Computed values

- Hf3Au2N2 (#59): r2SCAN volume per atom 14.8 Å³/atom